GeSi3 in P21/m, neutral H interstitial, 32-atom cell by DFT-PBE (remark: doubtful) => net spin magnetization integrated over the cell 0.452 Bohr magnetons, maximum local spin moment 0.027 Bohr magnetons
trigonal CaCd₂As₂ in P3̄m1, neutral Cd antisite on the As site, 30-site supercell by DFT-PBE (remark: doubtful: the moment doesn't fit the electron count, so bands are partly filled on this k-mesh) => net spin magnetization integrated over the cell 1.235 Bohr magnetons, maximum local spin moment 0.103 Bohr magnetons
orthorhombic tantalum pentoxide in Pbam, Hf substitutional on Ta, 1-in-8 replacement by DFT-PBEsol (remark: doubtful: the moment doesn't fit the electron count, so bands are partly filled on this k-mesh) => net spin magnetization integrated over the cell 0.580 Bohr magnetons, maximum local spin moment 0.113 Bohr magnetons
rhombohedral lithium nitrate in R3̄c, neutral Li monovacancy, 40-site supercell by DFT-PBEsol => net spin magnetization integrated over the cell 0.999 Bohr magnetons, maximum local spin moment 0.052 Bohr magnetons
monoclinic Ca₄GeN₄ in P2₁/c, Al substitutional on Ge, 1-in-4 replacement by DFT-PBEsol => net spin magnetization integrated over the cell 0.975 Bohr magnetons, maximum local spin moment 0.146 Bohr magnetons
rhombohedral ZnInAlS₄ in R3m, Sn substitutional on In, 1-in-4 replacement by PBEsol+D3(BJ) (remark: doubtful) => net spin magnetization integrated over the cell 0.000 Bohr magnetons, maximum local spin moment 0.000 Bohr magnetons
germanium monosulfide, As substitutional on S in a sheet, 1-in-16 replacement by DFT-PBE (remark: doubtful) => net spin magnetization integrated over the cell 0.500 Bohr magnetons, maximum local spin moment 0.049 Bohr magnetons
monoclinic GaAl₃B₂N₆ in Cm, neutral Al monovacancy (site 2 of 3), 36-site supercell by PW91 => net spin magnetization integrated over the cell 3 Bohr magnetons, maximum local spin moment 0.271 Bohr magnetons
orthorhombic BaSnZr₂O₆ in Pmm2, Bi substitutional on Sn, 1-in-4 replacement by DFT-r2SCAN => net spin magnetization integrated over the cell 1 Bohr magnetons, maximum local spin moment 0.170 Bohr magnetons
zinc-blende GaP in F-43m, Mg substituting for Ga, 25% Mg by DFT-PBEsol (remark: doubtful) => net spin magnetization integrated over the cell 0.311 Bohr magnetons, maximum local spin moment 0.035 Bohr magnetons
elpasolite cesium sodium scandium chloride, Ti substitutional on Sc, 1-in-4 replacement by DFT-PBEsol => net spin magnetization integrated over the cell 1 Bohr magnetons, maximum local spin moment 0.764 Bohr magnetons
orthorhombic Rb₂MnS₂ in Ibam, Cu substitutional on Mn, 1-in-6 replacement by PW91 (remark: not the ground state) => net spin magnetization integrated over the cell 24 Bohr magnetons, maximum local spin moment 4.341 Bohr magnetons